According to r²SCAN+rVV10, RbAu4TlP2 [I-4, No. 82] has an in-plane electron effective mass m*_ab of 0.62 mₑ and a c-axis electron effective mass of 0.52 mₑ.
At the r2SCAN level, MgTa5C6 [C2/m, No. 12] shows an elastic stiffness constant C46 of 28.5 GPa.
At the r²SCAN+rVV10 level, C14H12Br2O6Zn [C2/c, No. 15] shows a ΔH_f of -0.43 eV per atom.
According to r2SCAN, Ti4Sn2C [I4/mmm] has a Fermi-level DOS projected onto Ti 3d orbitals (per eV per Ti atom) of 0.65, a Fermi-level DOS projected onto Sn 5s orbitals (per eV per Sn atom) of 0.005, a Fermi-level DOS projected onto Sn 5p orbitals (per eV per Sn atom) of 0.076 and a Fermi-level DOS projected onto C 2p orbitals (per eV per C atom) of 0.019.